[HSE06 hybrid DFT] monoclinic CsAl₂S₃Br (C2, #5): computed band gap = 4.8 eV
[r²SCAN+rVV10] Rb2ZrSe3 (Cmcm): computed band gap = 1.6 eV
[HSE06 hybrid DFT] orthorhombic rubidium niobium oxide RbNb₃O₈ (Cmcm, #63): computed band gap = 4.1 eV
[HSE06 hybrid DFT] trigonal SrAs₂O₆ (P3̄1m, #162): computed band gap = 5.7 eV
[HSE06 hybrid DFT] tetragonal cesium cadmium niobium telluride CsCdNbTe₄ (I4̄, #82): computed band gap = 1.7 eV
[r2SCAN meta-GGA] C40 WAl₂: computed band gap = 0.0 eV
[HSE06 hybrid DFT] monoclinic polonium dibromide (PoBr₂) (P2₁/c, #14): computed band gap = 1.2 eV
[HSE06 hybrid DFT] orthorhombic rubidium metatitanate (Rb₂TiO₃) (Cmcm, #63): computed band gap = 5.2 eV
[r2SCAN meta-GGA] tetragonal CsRh₂Bi₂ intermetallic (I4/mmm, #139): computed band gap = 0.0 eV
[HSE06 hybrid DFT] orthorhombic copper gallium titanium oxide CuGa₅Ti₂O₁₂ (Pbam, #55): computed band gap = 2.1 eV
[HSE06 hybrid DFT] Ag3CuBr4 (Pm-3m): computed band gap = 1.9 eV
[HSE06 hybrid DFT] TaOCl2 (C2/m): computed band gap = 1.9 eV
[r2SCAN meta-GGA] rhombohedral barium rhodium palladium hydride Ba₂Rh₃PdH (R3m, #160): computed band gap = 0.0 eV
[r2SCAN meta-GGA] trigonal K₂Na₂B₃N₃ (P321, #150): computed band gap = 0.0 eV
[HSE06 hybrid DFT] cubic cesium lithium iridium iodide Cs₂LiIrI₆ (Fm3̄m, #225): computed band gap = 1.8 eV
[r²SCAN+rVV10] cubic Rb₂SCl₆ (Fm3̄m, #225): computed band gap = 2.2 eV
[HSE06 hybrid DFT] monoclinic potassium magnesium oxide K₂Mg₂O₃ (P2₁/c, #14): computed band gap = 4.7 eV
[HSE06 hybrid DFT] cubic lithium calcium rhodium hydride LiCaRhH₆ (F4̄3m, #216): computed band gap = 4.1 eV
[HSE06 hybrid DFT] trigonal Li₅CuI₃Br₃ (P31m, #157): computed band gap = 4.3 eV
[HSE06 with spin-orbit coupling] tetragonal rubidium magnesium bismuth telluride RbMg₂BiTe (I4mm, #107): computed band gap = 1.5 eV
[HSE06 hybrid DFT] Li2HfO3 (C2/c): computed band gap = 6.1 eV
[HSE06 hybrid DFT] orthorhombic potassium thorium vanadium oxide KTh₂V₃O₁₂ (Fddd, #70): computed band gap = 4.5 eV
[HSE06 hybrid DFT] Na2Li4S3 (I4/mmm): computed band gap = 4.4 eV
[HSE06 hybrid DFT] Mo2Se3S (P-6m2): computed band gap = 1.7 eV